{"compound": "AcCs3As2O6", "space_group": "P-3m1", "method": "r²SCAN", "Vzz at the O nucleus [×10²¹ V/m²]": 9.23, "EFG asymmetry (O)": 0.01, "magnitude of the O quadrupole coupling constant [MHz]": 5.71, "highest O NQR frequency [MHz]": 1.71}
{"compound": "Ga2Zn2YLa2", "space_group": "R-3m", "method": "r²SCAN", "Vzz at the La nucleus [×10²¹ V/m²]": 3.54, "EFG asymmetry (La)": 0.00, "magnitude of the La quadrupole coupling constant [MHz]": 17.7, "highest La NQR frequency [MHz]": 3.78, "Vzz at the Y nucleus [×10²¹ V/m²]": -1.73, "EFG asymmetry (Y)": 0.00}